monoclinic ordered W0.5Mo0.5S1.5Se0.5 (Cm), atomically thin sheet, number of layers: 1; r2SCAN meta-GGA; mh* (harmonic average over directions) 0.514 m_e
monoclinic Ca1 Cd1 Mg1 O3 (C2/m); DFT (PBEsol) (remark: doubtful); mh* (harmonic average over directions) 3.038 m_e
orthorhombic O4 Sn3 Zn1 (Pmm2); DFT-LDA; mh* (harmonic average over directions) 0.592 m_e
cubic ordered KTa0.5Nb0.5O3 (Fm-3m); DFT (PBE) (remark: doubtful); mh* (harmonic average over directions) 1.536 m_e
monoclinic La3 Lu1 O6 (Cm); DFT-LDA (remark: doubtful); mh* (harmonic average over directions) 2.786 m_e
rhombohedral Al1 In1 O3 (R-3c); DFT (PBE); mh* (harmonic average over directions) 1.785 m_e
Na6AuAgO4 (Cmmm); DFT (PBE); mh* (harmonic average over directions) 4.492 m_e; GH 15.21 GPa; VRH Young's modulus 40.27 GPa; highest Γ-point phonon frequency of the simulation cell 564.5 cm^-1
rhombohedral As1 Se3 Tl3 (R3m); RPBE; mh* (harmonic average over directions) 0.305 m_e
monoclinic Pb7 S6 Se1 (C2/m); DFT (PBE) (remark: doubtful); mh* (harmonic average over directions) 0.146 m_e
orthorhombic Ge1 Hf1 O8 Si1 Sn1 (Imm2); DFT (PBEsol); mh* (harmonic average over directions) 1.569 m_e; GH 99.66 GPa; VRH Young's modulus 259.1 GPa; highest Γ-point phonon frequency of the simulation cell 852.2 cm^-1
monoclinic ordered LiGa0.5Al0.5O2 (C2/m); DFT-LDA (remark: doubtful); mh* (harmonic average over directions) 1.176 m_e
trigonal SbI3; TASK; mh* (harmonic average over directions) 4.085 m_e
monoclinic Mg1 O3 S2 Zn4 (Cm); DFT (PBEsol) (remark: doubtful); mh* (harmonic average over directions) 0.699 m_e
tetragonal Ge1 O1 (P4/nmm), atomically thin sheet, 2 monolayers; r²SCAN+rVV10; mh* (harmonic average over directions) 1.886 m_e
2H-MoTe2, atomically thin sheet, 4 monolayers; r²SCAN+rVV10; mh* (harmonic average over directions) 1.506 m_e
KNa3Te2O6 (P-3); DFT-LDA; mh* (harmonic average over directions) 1.663 m_e
monoclinic Ge1 Na2 O4 Zn1 (C2/m); DFT (PBE) (remark: doubtful); mh* (harmonic average over directions) 1.894 m_e
rhombohedral Cl6 Ni1 Ti1 (R3), atomically thin sheet, 2 monolayers; DFT-LDA (remark: doubtful); mh* (harmonic average over directions) 2.581 m_e
Cu3In2AlO6 (C2/m); DFT-LDA (remark: doubtful); mh* (harmonic average over directions) 1.527 m_e
tetragonal As3 Ca2 Cs5 (I4/mmm); RPBE; mh* (harmonic average over directions) 0.615 m_e
monoclinic Lu1 Nb1 O8 Sc1 Ta1 (P2); DFT (PBEsol) (remark: doubtful); mh* (harmonic average over directions) 2.181 m_e
AgCuClBr (P3m1); DFT (PBEsol); mh* (harmonic average over directions) 0.485 m_e; GH 6.67 GPa; VRH Young's modulus 19.04 GPa; stiffness matrix element C11 48.02 GPa; stiffness matrix element C12 35.62 GPa
Mg2Hg2Se3S (Fmm2); PBEsol+D3(BJ); mh* (harmonic average over directions) 0.252 m_e; formation energy referenced to the P-4m2 phases of MgHgS2 and MgHgSe2 1.941 meV atom⁻¹
monoclinic As2 Be1 Ge2 P2 Zn1 (C2); DFT-LDA; mh* (harmonic average over directions) 0.184 m_e
orthorhombic ordered Mg0.25Cd0.75S0.25Se0.25Te0.5 (Pmm2); LAK; mh* (harmonic average over directions) 0.554 m_e
triclinic Br1 Mo1 Te4 (P-1), atomically thin sheet, 2 monolayers; DFT-LDA (remark: doubtful); mh* (harmonic average over directions) 0.799 m_e
monoclinic ordered W0.5Mo0.5Te2 (C2/m); rev-vdW-DF2 (remark: doubtful); mh* (harmonic average over directions) 1.528 m_e
rhombohedral Bi2Se3 (R-3m), atomically thin sheet, 2 monolayers; r²SCAN+D3(BJ); mh* (harmonic average over directions) 9.135 m_e
LiAlO2 (P41212); DFT (PBEsol); mh* (harmonic average over directions) 2.442 m_e
InB5N6 (Cm); DFT (PBEsol) (remark: doubtful); mh* (harmonic average over directions) 0.995 m_e
rhombohedral ordered Mg0.2Cd0.8Se (R3m); PBE+D3(BJ); mh* (harmonic average over directions) 0.217 m_e
beta-InSe; PBEsol+D3 (remark: doubtful: the gap is so narrow that the bands may be inverted); mh* (harmonic average over directions) 0.086 m_e; vs lab value: InSe (γ, R3m): hole mass = 0.73 m_e (in the basal plane, photoluminescence)